Calculated properties

| crystal | symmetry | system | functional | remark | energy relative to the F-43m structure [meV/atom] |
|---|---|---|---|---|---|
| cubic AlMo4Se8 | F-43m | started as Imm2 | PET-OMat-S (machine-learned potential) | doubtful: the cell's symmetry or starting geometry may have kept it from a lower structure | 0.72 |